α-cristobalite SiO2(101) with 4.9 single silanols per nm², (1-ethyl-1,4-cyclohexadiene)(ethylbenzene)ruthenium adsorbed, 1.63 nm² cell by rev-vdW-DF2//r²SCAN+rVV10 (remark: not checked against measurements) -> molecular adsorption energy, E(surface + molecule) − E(surface) − E(molecule) -0.84 eV
distorted bare cubic TaN(100) surface, reaction Hf(NMe2)4 → C8H23HfN4* + H* (by C-H scission, with the H going to the surface's N; Hf(NMe2)4 = tetrakis(dimethylamido)hafnium), 1.54 nm² supercell by r²SCAN+rVV10 (remark: a structure isn't fully relaxed; the ideal slab's distortion is peculiar to this cell) -> length of the new H-N bond in the product 1.03 angstrom
OH-terminated a-WO3 (4.1 OH/nm²) as a model for tungsten native oxide, reaction O-H* + MoO2Cl2 → O-MoO2Cl* + HCl at a full inhibitor layer of butylphosphonic acid (bound by BuPO3H2 + OH* → PC4H10O3* + H2O; 1.4 per nm²), less one molecule per cell,, lateral cell area 1.46 nm², under 10 Pa of gas by transition-state theory on optB88-vdW//r²SCAN+rVV10 (remark: not checked against measurements; a lower path may exist; from a constrained structure, not a true saddle; one patch of a glass that a learned potential made; the constraint may raise the top; with estimated vibrations) -> log10[k(400 °C)/s⁻¹] for the adsorbed precursor state reacting 8.1
Ru (0001), bare, reaction Ir(MeCp)(chd) → C12H14Ir* + H* (by C-H scission; Ir(MeCp)(chd) = (1,3-cyclohexadiene)(methylcyclopentadienyl)iridium), lateral cell area 1.01 nm², under 10 Pa of gas by transition-state theory on r²SCAN+rVV10 (remark: this method missed its lab check on sticking probabilities; a higher saddle may lie on the way; assumes that the H is carried off; crowded by its periodic images; the adsorbed molecule has a nearly broken bond; with estimated vibrations) -> log₁₀ of the net reaction rate per surface site (s⁻¹) at 150 °C, side reactions ignored 0.3, log₁₀ of the net reaction rate per surface site (s⁻¹) at 250 °C, side reactions ignored 2.9, log₁₀ of the net reaction rate per surface site (s⁻¹) at 350 °C, side reactions ignored 4.0, log₁₀ of the net reaction rate per surface site (s⁻¹) at 450 °C, side reactions ignored 4.0
amorphous HfO2 with 6.7×10¹⁴ OH/cm², reaction HfCl4 → HfCl3* + Cl* at a full inhibitor layer of 1-hexyne (bound by BuCCH + OH* → C6H9* + H2O; 5.0 per nm²), less one molecule per cell,, lateral cell area 1.19 nm², under 10 Pa of gas by transition-state theory on optB88-vdW//r²SCAN+rVV10 (remark: not checked against measurements; from a constrained structure, not a true saddle; one patch of a glass that a learned potential made; the top may be a constrained point on the way into the layer; with estimated vibrations) -> log10[k(250 °C)/s⁻¹] for the adsorbed precursor state reacting 7.0
bare TiN(100) slab, reaction [C4H10Si]H* + MoO2Cl2 → [C4H10Si]MoO2Cl* + HCl at a full inhibitor layer of butylsilane (bound by SiH3(nBu) → SiC4H11* + ½ H2; 5.6 per nm²), lateral cell area 1.78 nm², under 10 Pa of gas by transition-state theory on optB88-vdW//r²SCAN+rVV10 (remark: not checked against measurements; from a constrained structure, not a true saddle; the final products' energy is unknown; the reference layer relaxed to a lower form; the top may be a constrained point on the way into the layer; with estimated vibrations) -> log₁₀ of the net reaction rate per surface site (s⁻¹) at 250 °C, side reactions ignored -28.0, log₁₀ of the net reaction rate per surface site (s⁻¹) at 400 °C, side reactions ignored -21.8, log₁₀ of the net reaction rate per surface site (s⁻¹) at 550 °C, side reactions ignored -17.9
W (110), bare, reaction C2H5S* → C2H4 + SH* at a full inhibitor layer of diethyl disulfide (bound by Et2S2 → 2 C2H5S*; 2.7 per nm²), 1.48 nm² supercell by transition-state theory on optB88-vdW//r²SCAN+rVV10 (remark: r2SCAN+rVV10 missed its lab check on layers' densities and losses; the loss may only thin the layer; the product isn't quite the equation's; with estimated vibrations) -> log₁₀ of the net reaction rate per surface site (s⁻¹) at 150 °C, side reactions ignored -12.8, log₁₀ of the net reaction rate per surface site (s⁻¹) at 250 °C, side reactions ignored -7.8, log₁₀ of the net reaction rate per surface site (s⁻¹) at 350 °C, side reactions ignored -4.5, log₁₀ of the net reaction rate per surface site (s⁻¹) at 450 °C, side reactions ignored -2.0
Co (0001), bare, reaction MoCl5 → MoCl5* (between the inhibitors) at a full inhibitor layer of butylphosphonic acid (bound by BuPO3H2 → PC4H10O3* + ½ H2; 5.4 per nm²), less one molecule per cell,, 1.47 nm² supercell by r²SCAN+rVV10 (remark: not checked against measurements; the inhibitors move aside, over an unknown barrier; the top may be a constrained point on the way into the layer) -> transition-state energy relative to the separated reactants -0.45 eV
amorphous Al2O3 with 7.2×10¹⁴ OH/cm², reaction O-H* + MoO2Cl2 → O-MoO2Cl* + HCl at a full inhibitor layer of octylphosphonic acid (bound by OctPO3H2 → OctPO3H2*; 4.5 per nm²), 1.11 nm² supercell by rev-vdW-DF2//r²SCAN+rVV10 (remark: not checked against measurements; one patch of a glass that a learned potential made; the reference layer relaxed to a lower form; the slab has a lower form) -> reaction energy to the fully separated products, referenced to the separated reactants 2.29 eV
GaN(0001) with a mixed 3:1 OH:H2O termination, one group on every top Ga atom, full inhibitor layer of aniline (bound by aniline + OH* → C6H6N* + H2O), supercell area 1.05 nm², surface density 2.9 molecules per nm² by r²SCAN+rVV10 (remark: sensitive to the site; some protons have moved; the slab has a lower form; this layer may not form) -> vacuum-aligned highest occupied level of the slab -5.92 eV, conduction-band edge of the slab with respect to the vacuum level -3.06 eV
Cu (111), bare, reaction Mn(EtCp)2 → C14H17Mn* + H* (by C-H scission; Mn(EtCp)2 = bis(ethylcyclopentadienyl)manganese), 0.88 nm² supercell by r²SCAN+rVV10 (remark: not checked against measurements; the gas's spin state is unsure) -> reaction energy from the separated reactants to the adsorbed products -1.17 eV
Mo(110), with half a layer of O in threefold hollows (2×1), reaction [C4H9S]* + Ru(tmm)(CO)3 → [C4H9S]Ru(tmm)(CO)2* + CO (Ru(tmm)(CO)3 = tricarbonyl(trimethylenemethane)ruthenium) at a full inhibitor layer of butanethiol (bound by BuSH → C4H9S* + ½ H2; 5.0 per nm²), less one molecule per cell,, 1.82 nm² cell, gas at 10 Pa by transition-state theory on rev-vdW-DF2//r²SCAN+rVV10 (remark: not checked against measurements; a higher saddle may lie on the way; an unconfirmed saddle; the reference layer relaxed to a lower form; with estimated vibrations) -> log₁₀ of the net reaction rate per surface site (s⁻¹) at 150 °C, side reactions ignored -25.0, log₁₀ of the net reaction rate per surface site (s⁻¹) at 250 °C, side reactions ignored -20.5, log₁₀ of the net reaction rate per surface site (s⁻¹) at 350 °C, side reactions ignored -17.4
amorphous MoO3 with 4.1 OH per nm² (a model of molybdenum's native oxide), carrying the product of Ru(PhEt)(Et-chd) → Ru(PhEt)* + Et-chd, reaction Ru(PhEt)* + H2 → Ru(H2)* + PhEt, 1.46 nm² cell by HSE06-D3(BJ)//r²SCAN+rVV10 (remark: not checked against measurements; a lower path may exist; a structure isn't fully relaxed; from a constrained structure, not a true saddle; includes a rearrangement of the surface; its electronic state is in doubt; one patch of a glass that a learned potential made; the precursor's own reaction is doubtful) -> surface reaction barrier starting from the adsorbed state 1.20 eV
Si(110), with one H on each top Si atom, methoxo(methyl)bis(methylcyclopentadienyl)hafnium adsorbed, 1.25 nm² cell, gas at 10 Pa by transition-state theory on r²SCAN+rVV10 (remark: not checked against measurements) -> log10 of the equilibrium fractional coverage of the molecular (non-dissociated) precursor state at 250 °C, ignoring its reactions -9.6
Co native oxide surface model: wurtzite CoO(0001), 5.7 OH/nm², all bridging, reaction O-H* + Mo(NtBu)2(NMe2)2 → O-Mo(NtBu)2(NMe2)* + HNMe2 (Mo(NtBu)2(NMe2)2 = bis(tert-butylimido)bis(dimethylamido)molybdenum), lateral cell area 1.40 nm², under 10 Pa of gas by transition-state theory on rev-vdW-DF2//r²SCAN+rVV10 (remark: not checked against measurements; this method nearly closes the oxide's gap) -> Ea,des of the gaseous product at 250 °C (Arrhenius) 0.66 eV, base-10 logarithm of the product desorption rate constant in s⁻¹ at 250 °C 12.1
hydroxyl-covered wurtzite ZnO(0001) (bridging OH coverage 5.6 nm⁻²), reaction [C6H6N]* + Ru(EtCp)2 → EtCp* + [C6H6N]Ru(EtCp) (Ru(EtCp)2 = bis(ethylcyclopentadienyl)ruthenium) at a full inhibitor layer of aniline (bound by aniline + OH* → C6H6N* + H2O; 4.9 per nm²), lateral cell area 1.44 nm², under 10 Pa of gas by transition-state theory on rev-vdW-DF2//r²SCAN+rVV10 (remark: not checked against measurements; a surface atom is drawn up, over an unknown barrier; from a constrained structure, not a true saddle; the final products' energy is unknown; the polar slab has an unscreened field; with estimated vibrations) -> log₁₀ of the net reaction rate per surface site (s⁻¹) at 150 °C, side reactions ignored -59.5, log₁₀ of the net reaction rate per surface site (s⁻¹) at 250 °C, side reactions ignored -48.3, log₁₀ of the net reaction rate per surface site (s⁻¹) at 350 °C, side reactions ignored -40.7
hydroxylated rutile SnO2(110), with 4.7 terminal OH and 4.7 bridging OH per nm², reaction O-H* + RuO4 → O-RuO3(OH)*, 1.29 nm² cell, gas at 10 Pa by transition-state theory on optB88-vdW//r²SCAN+rVV10 (remark: r2SCAN+rVV10 missed its lab check on sticking probabilities; sensitive to the slab's thickness) -> Arrhenius activation energy of the reaction from the adsorbed state at 250 °C 1.04 eV, log10[k(250 °C)/s⁻¹] for the adsorbed precursor state reacting 0.9, log10 of the site-normalized forward reaction rate in s⁻¹ at 250 °C, treating the reaction as irreversible -6.5
hydroxylated monoclinic ZrO2(-111), with 4.5 bridging OH per nm², carrying the product of O-H* + MoCp2H2 → O-MoH2(C5H5)* + CpH, H2 adsorbed, 1.33 nm² supercell by r²SCAN+rVV10 -> change in the cell's dipole moment on adsorption (positive if its positive end points outward) 0.03 e Å, zero-point vibrational energy correction to E_ads 0.08 eV, harmonic adsorption entropy at 250 °C and 1 bar -89 J/(mol K)